Relaxed structures from a DFT study of these cases:
- bulk polar (Pca21) Hf0.5Zr0.5O2; ordered alloy, stress-free
- bulk hcp Ru; stress-free
- a shorted capacitor of polar (Pca21) Hf0.5Zr0.5O2 (111) between Ru(0001) electrodes; 6 cation planes thick, ordered alloy, hcp Ru strained to fit the film, abrupt single-domain model

They can include metastable forms, forms that only their symmetry keeps from distorting, and reference structures, such as a clean host or a free molecule. Many lattices were held, and may come from another functional. Learned potentials proposed many of the starting structures, and made any amorphous part.

A periodic stack of film and electrode (12 Hf, 48 O, 7 Pt, 35 Ru and 12 Zr atoms), relaxed in r2SCAN+rVV10 with its third lattice vector free:
114
Lattice="-3.4862 6.227 0 -7.2698 0 0 1.2499 -1.1062 31.0903" pbc="T T T"
Hf -8.934 3.247 0.152
O -3.503 2.02 0.481
O -9.017 5.42 0.91
O -6.916 2.956 0.952
O -0.626 0.421 1.697
O -4.573 3.789 1.916
O -3.306 0.022 2.06
O -1.844 3.231 2.251
Hf -3.538 2.067 2.74
O -5.455 1.196 2.765
Zr -7.265 2.119 2.882
Zr -8.653 5.304 2.984
Hf -5.149 5.373 3.074
O -6.92 4.136 3.492
O -1.744 1.236 3.798
O -3.204 5.136 3.869
O -4.086 2.563 4.622
O -8.055 5.874 4.946
O -6.813 2.143 5.058
O -5.333 5.354 5.204
O -8.946 3.325 5.665
Hf -6.999 4.17 5.723
Zr -3.487 4.242 5.827
Zr -1.391 1.193 5.914
Hf -5.146 1.277 6.018
O -6.924 0.028 6.439
O -5.212 3.357 6.746
O -3.202 1.048 6.823
O -7.567 4.666 7.599
O -8.058 1.772 7.885
O -3.024 4.261 7.997
O -5.336 1.245 8.146
O -5.164 5.45 8.592
Hf -7.006 0.063 8.667
Zr -3.49 0.135 8.782
Zr -4.878 3.321 8.861
Hf -8.633 3.396 8.968
O -3.146 2.148 9.387
O -8.709 5.479 9.709
O -6.685 3.162 9.782
O -0.32 0.569 10.546
O -4.266 3.916 10.794
O -3.017 0.136 10.945
O -8.811 3.363 11.098
O -5.168 1.325 11.552
Hf -3.224 2.188 11.597
Zr -6.985 2.242 11.716
Zr -8.352 5.43 11.821
Hf -4.833 5.503 11.94
O -6.6 4.26 12.375
O -1.458 1.38 12.679
O -2.888 5.292 12.715
O -3.89 2.81 13.375
O -4.174 -0.164 13.756
O -6.555 2.265 13.874
O -5.026 5.522 14.089
O -8.599 3.561 14.489
Hf -6.698 4.309 14.553
Zr -3.208 4.331 14.708
Zr -1.039 1.319 14.765
Hf -4.881 1.397 14.799
O -6.556 0.137 15.163
O -2.934 1.655 15.461
O -5.003 3.442 15.507
Pt -7.117 5.082 17.405
Pt -5.624 0.655 17.543
Pt -7.68 2.432 17.508
Pt -1.001 -0.22 17.572
Pt -3.015 1.532 17.581
Pt -5.076 3.351 17.615
Pt -2.437 4.232 17.582
Ru -2.549 0.033 19.818
Ru -7.212 0.924 19.843
Ru -4.616 1.801 19.78
Ru -1.96 2.716 19.838
Ru -6.625 3.612 19.828
Ru -4.001 4.498 19.845
Ru -8.66 5.375 19.852
Ru -1.008 -0.251 21.875
Ru -5.653 0.644 21.87
Ru -3.039 1.533 21.857
Ru -7.689 2.424 21.863
Ru -5.068 3.31 21.864
Ru -2.459 4.197 21.868
Ru -7.101 5.089 21.864
Ru -2.546 0.037 23.985
Ru -7.225 0.932 23.994
Ru -4.596 1.813 23.978
Ru -1.971 2.715 23.998
Ru -6.635 3.583 23.997
Ru -4.001 4.489 24.015
Ru -8.669 5.368 23.987
Ru -5.668 0.646 26.091
Ru -3.036 1.535 26.091
Ru -7.713 2.401 26.149
Ru -5.049 3.299 26.13
Ru -7.088 5.092 26.091
Ru -1.005 -0.255 26.163
Ru -2.454 4.201 26.174
Ru -5.077 -0.763 28.128
Ru -2.549 0.02 28.121
Ru -4.563 1.813 28.094
Ru -6.595 3.578 28.1
Ru 0.073 0.877 28.167
Ru -2.018 2.702 28.214
Ru -4.066 4.46 28.242
O -6.547 3.357 30.068
O -4.366 -0.013 30.225
O 0.182 0.53 30.216
O -2.022 3.099 30.322
O -4.194 4.25 30.621
Hf -2.263 5.106 30.936
Zr -3.923 2.104 30.987
Zr -6.072 5.117 31.014

A periodic stack of film and electrode (12 Hf, 48 O, 7 Pt, 35 Ru and 12 Zr atoms), relaxed in r2SCAN+rVV10 with its third lattice vector free:
114
Lattice="-3.4862 6.227 0 -7.2698 0 0 0.4754 -3.7701 31.2516" pbc="T T T"
Zr -5.169 3.2 0.012
Hf -8.956 3.255 0.136
O -3.432 2.007 0.534
O -9.016 5.347 0.925
O -7.006 3.033 0.979
O -0.606 0.393 1.705
O -4.627 3.702 2.002
O -3.349 0.009 2.123
O -9.151 3.22 2.287
O -5.482 1.17 2.798
Hf -3.534 2.029 2.772
Zr -7.276 2.116 2.869
Zr -8.681 5.272 2.992
Hf -5.167 5.359 3.074
O -6.945 4.123 3.529
O -1.733 1.214 3.814
O -3.233 5.102 3.895
O -4.083 2.515 4.671
O -4.61 -0.389 4.989
O -6.829 2.129 5.089
O -5.357 5.336 5.212
O -8.964 3.298 5.711
Hf -7.017 4.149 5.734
Zr -3.503 4.222 5.832
Zr -1.407 1.173 5.921
Hf -5.163 1.255 6.029
O -6.957 0.01 6.469
O -5.223 3.349 6.775
O -3.215 1.009 6.856
O -7.577 4.637 7.634
O -8.083 1.746 7.923
O -3.039 4.244 8.028
O -5.354 1.228 8.166
O -1.694 -0.802 8.637
Hf -7.023 0.043 8.678
Zr -3.505 0.112 8.788
Zr -4.891 3.302 8.872
Hf -8.645 3.379 8.981
O -3.165 2.129 9.42
O -5.236 -0.76 9.738
O -6.696 3.137 9.817
O -7.602 0.543 10.576
O -4.268 3.908 10.827
O -3.036 0.108 10.977
O -8.826 3.357 11.13
O -5.178 1.306 11.588
Hf -3.238 2.165 11.601
Zr -7.003 2.214 11.725
Zr -4.875 -0.818 11.836
Hf -1.358 -0.742 11.96
O -6.599 4.236 12.408
O -1.494 1.36 12.69
O -6.683 -0.888 12.792
O -3.91 2.805 13.388
O -4.181 -0.194 13.792
O -6.582 2.202 13.891
O -1.537 -0.711 14.16
O -8.621 3.533 14.457
Hf -6.717 4.276 14.564
Zr -3.23 4.287 14.71
Zr -8.333 1.315 14.771
Hf -4.882 1.383 14.805
O -6.535 0.145 15.379
O -2.959 1.674 15.485
O -5.036 3.406 15.522
Ru -5.95 0.414 17.443
Ru -3.85 -1.31 17.531
Ru -3.155 1.377 17.51
Ru -5.273 3.223 17.546
Ru -1.201 -0.411 17.575
Ru -7.891 2.331 17.555
Ru -9.864 4.059 17.609
Ru -4.8 1.654 19.526
Ru -0.708 -1.894 19.6
Ru -5.363 -0.993 19.6
Ru -2.765 -0.125 19.571
Ru -7.402 0.787 19.569
Ru -9.435 2.537 19.604
Ru -6.834 3.461 19.603
Ru -6.434 -2.187 21.717
Ru -3.818 -1.296 21.717
Ru -1.203 -0.402 21.706
Ru -5.854 0.494 21.705
Ru -3.249 1.367 21.7
Ru -7.881 2.262 21.713
Ru -5.268 3.142 21.703
Ru -3.334 -2.79 23.835
Ru -0.728 -1.896 23.834
Ru -5.376 -1.008 23.837
Ru -2.749 -0.119 23.827
Ru -4.794 1.659 23.824
Ru -9.446 2.544 23.829
Ru -7.412 0.758 23.854
Ru -1.784 -3.082 25.878
Ru -6.442 -2.198 25.856
Ru -3.81 -1.284 25.862
Ru -1.247 -0.436 25.944
Ru -5.815 0.478 25.885
Ru -3.25 1.371 25.861
Ru -7.884 2.29 25.861
Pt -5.348 -1.016 28.136
Pt -7.401 0.757 28.087
Pt -4.792 1.65 28.144
Pt -9.446 2.555 28.093
Pt -3.347 -2.805 28.152
Pt -0.729 -1.924 28.174
Pt -2.768 -0.121 28.184
O -7.43 0.757 30.123
O -0.645 -2.158 30.325
O -2.879 0.428 30.514
O -5.154 -2.566 30.72
O -5.048 1.543 31.033
Hf -3.079 2.45 31.064
Zr -6.896 2.454 31.224
